DFT results

When the point defect Zn(Au) (site 3 of 3) in orthorhombic SnGa₃Au₄Ca₂ (C222) (substitution level 1/12) is calculated with r2SCAN (remark: doubtful), the energy of substitution is 0.7 eV. We ran PBEsol on the point defect Te(Br) in monoclinic H₄MnO₂Br₂ (C2/m) (substitution level 1/8) (remark: not the ground state) and found that its energy of substitution is 2.2 eV. We ran r2SCAN on tetragonal MoNb₂ (I4/mmm) and found that its mean density of states in a window of roughly ±0.2 eV centred on EF is 0.894 states/eV per atom and its mean carrier speed at the Fermi energy is 5.343 10⁵ m/s. We ran r2SCAN on a tetragonal MoW₂Ta(110) slab (P4mm) (thickness t = 4.5 Å) and found that its average distance from each atom to its closest neighbor is 2.597 angstrom, its film thickness t from the outermost nuclear positions is 2.157 angstrom and its separation of the closest pair of atoms is 2.560 angstrom. When trigonal Ga₂InTi₉N₃ (P3̄m1) is calculated with TASK, the mean density of states in a window of roughly ±0.4 eV centred on EF is 0.997 states/eV per atom. We ran MGGAC on a sheet of LaPtI and found that its conduction band minimum below the vacuum level is 4.1 eV. When the (001) facet of triclinic potassium tribromide (KBr₃) (P1̄) (thickness t = 7.0 Å) is calculated with N12-SX, the computed band gap is 3.3 eV. We ran r²SCAN+rVV10 on the neutral point defect Vac(Pd) in tetragonal Ni₉PdHf₂ (P4/mmm) (supercell of 48 atoms) and found that its mean density of states in a window of roughly ±0.4 eV centred on EF is 0.761 states/eV per atom, its spin polarisation near the Fermi level is -48.70 % and its largest local magnetic moment (spin contribution) is 0.821 Bohr magnetons. We ran PBEsol on a neutral Ti-on-Zr antisite (site 2 of 2) in a sheet of Zr2TiPdTe8 (36-atom cell, from the pure elements) and found that its ΔEf is 0.6 eV. We ran r2SCAN on a neutral Mg vacancy in Mg2RhAl3 (P63/mmc) (36-atom cell, from the pure elements) and found that its ΔEf is 1.8 eV. We ran MACE-MPA-0 (machine-learned potential) on a tetragonal Zn₅NbHf₄(101) slab (P4/mmm) (thickness t = 9.8 Å) and found that its surface energy is 1.8 J/m^2. We ran N12 on an orthorhombic NbTiO₄(100) slab (Pmma) (thickness t = 5.8 Å) and found that its WF is 4.1 eV. We ran LDA on Y substituting for Ru in RuB2 (Pmmn) (1 in 8) (remark: doubtful: it includes the strain energy of another functional's geometry) and found that its energy of substitution is 3.0 eV. We ran PET-OMat-S (machine-learned potential) on the point defect Ti(W) in tetragonal Cu₂Pd₃W (P4/mmm) (substitution level 1/4) and found that its energy of substitution is -1.3 eV. When trigonal Ta₂ScK₃O₉ (P3̄m1) is calculated with LDA (remark: doubtful: it includes the strain energy of another functional's geometry), the E_f is -3.0 eV atom⁻¹. We ran PBEsol on hexagonal SnPd (P6₃/mmc) and found that its mean density of states in a window of roughly ±0.2 eV centred on EF is 0.454 states/eV per atom and its mean carrier speed at the Fermi energy is 8.375 10⁵ m/s.